Computed values

compound; functional; remark; ΔH_diss(298 K) of the bond [kJ/mol]
the gas-phase reaction BMe2(NMe2) → BMe(NMe2) + Me; ωB97M(2)//PBE0-D3(BJ); not checked against measurements; 430.2